single Sc atom on S-deficient freestanding monolayer 1H-WS2, two neighbouring S atoms removed from the top surface; HSE06+rVV10 on r2SCAN+rVV10 geometries (remark: not checked against measurements); barrier to pass through the sheet from where it lands (from above) 5.36 eV; barrier to pass through the sheet from where it lands (from below) 3.20 eV